DFT (r2SCAN) gives orthorhombic Pmc2₁ MgZnO2 with Mo at 2.6×10²¹ cm⁻³ on 12.5% of Zn sites (chemically ordered alloy, supercell of neutral dopants, lattice constants from undoped r2SCAN, m dopant site, SOC not included) (remark: not checked against measurements; the host is distorted throughout the cell; another form is close in energy, and other methods may prefer it; the valence band edge is ill-defined) an average energy of the spin-minority Mo d-derived level within the conduction band, referenced to the valence-band maximum of 5.03 eV, an E_min − E_VBM of the minority-spin Mo d level in the conduction band of 3.90 eV, an E_top(Mo d, minority spin, in CB) − E_VBM of 7.86 eV, a minority-spin Mo d-level occupancy in the CB of 0.0 % and a Mo projection of the minority-spin Mo d-like band in the CB of 57 %.